Computed values

formula  symmetry  system  method  remark  result
N on O's site near the interface of Al2O3 on Al0.25Ga0.75N(0001)  -  1.7 Å into the amorphous Al2O3 from interface 2, the N face, (000-1), of Al0.25Ga0.75N against Al2O3, at a site bonded to 3 Al  TASK  one site in one model; a metastable level in HSE06; the glass itself may hold the carrier; includes a wider rearrangement of the stack; not converged with the cell's size; the same calculation in HSE06 missed its lab check  ε(+2/+1) − E_VBM, Al₀.₂₅Ga₀.₇₅N 0.37 eV
SiH₃SiH₂/Si-terminated TaSi₂(101̄2) with an I precoverage of 6.5 nm⁻²  -  surface cell area 1.53 nm²  rev-vdW-DF2  this method missed its lab check on clean surfaces; the surface itself rearranges; an adsorbed state may be short-lived; the search may have missed a lower arrangement of the layer; the clean surface was searched harder than the layer  ΔE_ads relative to the clean surface (positive = weaker adsorption) 2.02 eV
the reaction Co(CH2CHCH2)(CO)3(g) + 1/4 chd(g) → Co(s) + 3/4 C6H6(g) + 3 CO(g) + 5/4 H2(g)  -  chd: 1,3-cyclohexadiene  ωB97M-V with measured sublimation enthalpies  this method missed its lab check  reaction enthalpy ΔH at T = 298 K -0.23 eV
α-cristobalite SiO2(101) with 4.9 single silanols per nm²  -  band of the C-H stretch of CH3 bonded to N (the higher in wavenumber of 2 such; 4 modes per cell) at the reacting site after the step O-SiMe3* + Sn(NMe2)4 → O-Sn(NMe2)3* + SiMe3(NMe2) (earlier: SiMe3(NMe2) binds at O-H and loses NMe2 as HNMe2), 1.6 nm² cell  DFT-PBEsol  not checked against measurements; the product may have lower forms  IR intensity per cell with the field normal to the surface 12 km/mol
CCHCHCCHC* → CCHCHC* + CHC* on Al/Ru-terminated RuAl(110)  -  -  rev-vdW-DF2  not checked against measurements  reaction energy relative to isolated adsorbed species, without coadsorbate interactions -0.06 eV
zinc-blende ZnS  F-43m  interstitial Ta  DFT-HSE06  a lower state may be missing; a charge may not be stable; a further charge may be stable; this method missed its lab check  maximum stable charge state, q_max 5 e
HCOOH* → HCOO* + H* on Ru(101̄5) already carrying 8.9 × 10¹⁴ CO/cm²  -  surface cell area 1.35 nm²  rev-vdW-DF2  this method missed its lab check on clean surfaces' barriers; the search may have missed a lower arrangement of the layer  reverse barrier height, Eb,rev, from products at infinite separation on the surface 1.01 eV; ΔΔE_TS (covered − clean, each vs. gas phase) 0.45 eV
amorphous Na₂Si₂O₅ network  -  reaction Na-O + H2 → Na-H + H-O of one molecule with one Na-O bond, single typical site, bond length 2.24 Å, first shell of target Na: 5 O, of leaving O: 1 Si and 3 Na, angles to the bond at O: 86°, 116°, 120°  r²SCAN+rVV10  this method missed its lab check on reaction energies; a learned potential made the glass; other bonds change too; the search is unsure in glasses with a metal; the attacked bond doesn't fully break; includes a lasting rearrangement of the glass  reaction Gibbs energy at 25 °C and 1 bar partial pressure of each gas 1.93 eV; reaction Gibbs energy at 400 °C and 1 bar partial pressure of each gas 2.43 eV; reaction Gibbs energy at 900 °C and 1 bar partial pressure of each gas 3.09 eV
TiSi (titanium monosilicide)  Pnma  point defect Beᵢ  RPBE on r²SCAN geometries  not checked against measurements  heat of solution of Be from bulk beryllium 1.90 eV
clean Ir(111)  -  band of the C-O stretch of CO bonded to three Ir (one mode per cell) at the reacting site after the step CoCp(CO)2 → Co(C5H5)(CO)* + CO*, cell area 1.0 nm²  rev-vdW-DF2  the product may have lower forms  average length of the stretching bonds 1.202 Å
wurtzite AlN  P63mc  Ge on Al's site next to Hf on Al's site, in its lowest form at each charge  DFT-r2SCAN  not checked against measurements  transition level ε(2-/1-) measured from the VBM 4.77 eV; d(ET − EV)/dp, -1/-2 level 14 meV/GPa; pressure coefficient of the depth of the (-1/-2) charge transition level below the conduction band edge 28 meV/GPa
amorphous indium gallium zinc oxide with an atomic ratio of In:Ga:Zn = 5:1:3  -  In atom (bonded to 5 O; 2.51 Å from the defect) at two interstitial H from a split H2 (charge 0; as one H on metal and a hydroxyl; the metals nearest to either H are Zn at 1.7 Å, Zn at 2.0 Å, In at 2.5 Å, In at 2.6 Å and In at 2.6 Å)  DFT-r2SCAN  not checked against measurements; a learned potential made the glass; with the core hole its sign may differ  initial-state In 1s binding energy relative to the average for indium in the defect-free film -0.05 eV; initial-state contribution to the In 1s binding energy shift, referenced to the same atom with no defect present 0.12 eV
NbSi₂ (niobium disilicide)  P6₂22  vacancy-mediated lanthanum diffusion, substituting for Si, as a complex with a vacant Si site  RPBE on r²SCAN geometries  not checked against measurements  solute–vacancy binding energy (positive = attractive) 2.59 eV
the gas-phase oxidative addition RhH(PF3)3 + H2O → RhH2(OH)(PF3)3  -  -  transition-state theory with Eckart tunneling on PBE0-D3(BJ)//ωB97X-D3(BJ)  the same calculation in ωB97M-V missed its lab check on rates; may be far slower at low pressure  common logarithm of the high-pressure limiting rate coefficient in cm³ molecule⁻¹ s⁻¹ at 100 °C -32.1; common logarithm of the high-pressure limiting rate coefficient in cm³ molecule⁻¹ s⁻¹ at 200 °C -28.2; common logarithm of the high-pressure limiting rate coefficient in cm³ molecule⁻¹ s⁻¹ at 300 °C -25.7; common logarithm of the high-pressure limiting rate coefficient in cm³ molecule⁻¹ s⁻¹ at 400 °C -23.8
bare β-Si3N4(0001)  -  C atom (in C2H5Ga; bonded to 3 H and C) of reacted GaEt3 (split into C2H5Ga (on N) and 2 × C2H5 (on Si)), coverage 0.67 per nm²  HSE06 ΔSCF on r²SCAN+rVV10 geometries  not checked against measurements; the surface is metastable, as it has a lower form; other products may be lower  C 1s XPS chemical shift vs. C bonded to 3 H and one C in gaseous TEGa 1.00 eV
InGaZnO₄ in a low-density amorphous state at 5.24 g/cm³  -  O atom (neighbours Zn at 1.93 Å (which has 3 O), In at 2.11 Å (5 O), In at 2.14 Å (5 O); 3.42 Å from the defect) at an O vacancy (charge +2; the missing O was bonded to 2 Ga and 1 Zn; nearest metals Ga at 2.2 Å, Zn at 2.3 Å, Ga at 2.6 Å, Zn at 3.0 Å and Ga at 3.3 Å), spectral broadening 1 eV, measured ZnO peak used as the energy calibration standard  r²SCAN with a full core hole  such values missed their lab check; a learned potential made the glass; the structure isn't a minimum in HSE06; includes a lasting rearrangement of the glass  X-ray absorption onset E_onset at the O K edge (0.25 Mb criterion) 530.80 eV; absorption-weighted mean photon energy ⟨E⟩ at the O K edge from 528 to 548 eV 538.41 eV; O K-edge XAS peak position (1st of 4 peaks) 532.2 eV; O K-edge photoabsorption peak location (no. 2 of 4) 534.7 eV; O K-edge absorption peak energy (3rd of 4 peaks) 536.9 eV; O K-edge XAS peak position (4th of 4 peaks) 541.4 eV
elementary step SiH₂I₂* → SiHI₂* + H* on NiSi(111) (Ni/Si termination, I precoverage 5.2 nm⁻²)  -  surface cell area 1.16 nm²  r²SCAN+rVV10//rev-vdW-DF2  the same calculation in rev-vdW-DF2 missed its lab check on clean surfaces' barriers; the layer rearranges into a higher form than its reference, and a lower one may exist  transition-state energy referenced to the vapor-phase reactant 0.36 eV
conversion of adsorbed NiCl₂ and adsorbed aluminum into adsorbed AlCl and adsorbed NiCl on Ni(111)  -  -  harmonic transition-state theory on RPBE//rev-vdW-DF2  the saddle is only one stage's, and another may be higher; DFT didn't follow the whole path  300 °C reverse rate constant per site at unit coverages, log10(k/s⁻¹) 4.9
Nb₄N₃  I4/mmm  point defect In_Nb, most favorable crystallographically distinct site, rich conditions limited only by the pure elements or spontaneous vacancies, no other intermetallics or compounds included  optB86b-vdW on r²SCAN geometries  not checked against measurements  solution energy of In under Nb-rich conditions, relative to bulk In 3.64 eV; solution energy of In under N-rich conditions, relative to bulk In 1.63 eV
an O vacancy holding one H in amorphous Ga-Sn oxide (Ga:Sn = 1:1)  -  -  DFT-HSE06  a learned potential made the glass; not checked against measurements  SD over sites of the vacancy-filling reaction energy per H atom, H₂ gas as source, charge 0 before and +1 after filling, EF = E_CBM 0.55 eV; SD over sites of the vacancy-filling reaction energy per H atom, H₂ gas as source, charge +2 before and +1 after filling, EF = E_CBM 0.66 eV
amorphous In-Ga oxide (In:Ga = 1:1)  -  O atom (bonded to 3 Ga; 3.20 Å from the defect) at an O vacancy holding one H (charge -1; as H on metal; the missing O was bonded to 2 In and 1 Ga; nearest metals Ga at 1.5 Å, In at 1.8 Å, In at 2.3 Å, Ga at 3.0 Å and Ga at 3.3 Å)  LAK on r²SCAN geometries  such values missed their lab check; a learned potential made the glass; it may ionize in a larger cell; metals trap two of the electrons, and in HSE06 such forms are almost never as stable as charge +1  ¹⁷O C_Q 4.72 MHz
Ga–O bond-breaking reaction with two HF in aqueous etching of Ga₂O₃, modeled by the Ga(OH)₂(H₂O)-OGa(OH)₂(H₂O) cluster  -  3 additional explicit water molecules, 1 M preassociated etchant, incoming ligand binds to the metal first  ωB97M-V/SMD//B3LYP-D4  this method missed its lab check; includes the metal's uptake of water; the metal may hold too few waters; forms with a further bridge, which can be much lower, were left out  reactant complex (RC) electronic energy relative to infinitely separated reactants -122.9 kJ/mol; TS1 electronic energy relative to the free reactants (Ga-F bond forms) -103.9 kJ/mol; electronic energy of the 1st intermediate (target bond intact, non-water ligand added to the metal) minus the sum of the electronic energies of the isolated reactants -153.7 kJ/mol; Eel(TS2, Ga–F forming) − Eel(separated reactants) -131.4 kJ/mol
H₂(ads) on freestanding ML-WS₂  -  adsorbed as the whole molecule, 0.72 per square nanometre  HSE06-D3//r²SCAN+rVV10  not checked against measurements  adsorption energy (negative if bound) -0.07 eV
Hf(NH₂)Cl₄*-to-Hf(HCl)(NH)Cl₃* step over the Hf/N-terminated HfN(100) facet  -  -  rev-vdW-DF2  this method puts whole depositions too far uphill  reaction energy relative to isolated adsorbed species, without coadsorbate interactions 1.79 eV